Calculations on Al1 Ti1 (P4/mmm, tetragonal) (CuAu-type (L1₀), relaxed shear in the (001)[100] slip system) with DFT (r2SCAN) (remark: run without spin, though a magnetic state lies lower at the highest stress) yield a relative change in shear-plane spacing at 1.4% shear strain of 0.0 %, a relative change in shear-plane spacing at 3.5% shear strain of 0.2 %, a relative change in shear-plane spacing at 7% shear strain of 0.8 %, a relative change in shear-plane spacing at 10.5% shear strain of 1.8 %, a relative change in shear-plane spacing at 14% shear strain of 3.2 % and a relative change in shear-plane spacing at 17.5% shear strain of 4.9 %. Calculations on HfS2 (P-3m1) (1T polytype, in shear on (0001) along [-1100], other stresses relaxed) with r2SCAN+rVV10 (remark: the indices depend on the axes' setting, which may be turned 180° about c from the usual one) yield a relative change in shear-plane spacing at 17.5% shear strain of 5.5 %. With DFT (r2SCAN), we obtain for Al1 As1 (F-43m, cubic) (under equibiaxial tensile strain in the (111) plane, relaxed along the normal) an ε_⊥ at biaxial strain ε_∥ = 0.8% of -0.4 %, an ε_⊥ at biaxial strain ε_∥ = 2% of -0.9 %, an ε_⊥ at biaxial strain ε_∥ = 4% of -1.8 %, an ε_⊥ at biaxial strain ε_∥ = 6% of -2.5 %, an ε_⊥ at biaxial strain ε_∥ = 8% of -3.3 % and an ε_⊥ at biaxial strain ε_∥ = 10% of -3.9 %. Calculations on Hf (P6_3/mmc, hexagonal) (pure shear stress on the (10-10) plane in the [-12-10] direction) with DFT (r2SCAN) yield a relative change in shear-plane spacing at 1.4% shear strain of 0.0 %, a relative change in shear-plane spacing at 3.5% shear strain of 0.1 %, a relative change in shear-plane spacing at 7% shear strain of 0.6 %, a relative change in shear-plane spacing at 8.8% shear strain of 1.0 %, a relative change in shear-plane spacing at 10.5% shear strain of 1.6 % and a relative change in shear-plane spacing at 11.2% shear strain of 1.9 %. Calculations on N1 Sc1 (Fm-3m, cubic) (pure shear stress on the (110) plane in the [1-10] direction) with DFT (r2SCAN) (remark: past the first instability in r2SCAN) yield a relative change in shear-plane spacing at 7% shear strain of 0.5 %, a relative change in shear-plane spacing at 10.5% shear strain of 1.2 %, a relative change in shear-plane spacing at 14% shear strain of 2.1 %, a relative change in shear-plane spacing at 17.5% shear strain of 3.2 %, a relative change in shear-plane spacing at 21% shear strain of 4.5 % and a relative change in shear-plane spacing at 24.5% shear strain of 5.9 %. With DFT (r2SCAN), we obtain for Pd2Si (P-62m) (Fe2P-type structure, in shear on (11-20) along [0001], other stresses relaxed) a relative change in shear-plane spacing at 1.4% shear strain of 0.0 %, a relative change in shear-plane spacing at 3.5% shear strain of 0.2 %, a relative change in shear-plane spacing at 7% shear strain of 0.8 %, a relative change in shear-plane spacing at 8.8% shear strain of 1.8 %, a relative change in shear-plane spacing at 10.5% shear strain of 2.9 % and a relative change in shear-plane spacing at 12.2% shear strain of 3.9 %. With r2SCAN+rVV10, we obtain for S2 Zr1 (P-3m1, trigonal) (1T polytype, shearing of (0001) planes in the [-1100] direction, other stresses allowed to relax) (remark: the indices depend on the axes' setting, which may be turned 180° about c from the usual one) a relative change in shear-plane spacing at 17.5% shear strain of 5.2 %.